Computed values

formula  symmetry  functional  formation energy [eV per atom]
PdMoW2  P4/mmm  DFT-PBEsol  0.22
LiGePSe  R3m  DFT-PBEsol  -0.43